Q: What does HSE06 give for Ag2ClBr (100) (Fmm2, no. 42) (film thickness 11.2 Å)?
A: The theoretical smallest direct gap is 3.024 eV.

Q: What does HSE06 give for KLiS (11-20) (P6_3/mmc, no. 194) (film thickness 6.2 Å)?
A: The theoretical smallest direct gap is 3.089 eV.

Q: What does HSE06 give for Tl2TeCl2Br4 (001) (C2/m, no. 12) (film thickness 12.1 Å)?
A: The theoretical smallest direct gap is 3.076 eV.

Q: What does HSE06 give for the (100) surface of Sr2ScO3Cl (P4/nmm) (6.1 Å film)?
A: The theoretical smallest direct gap is 3.905 eV.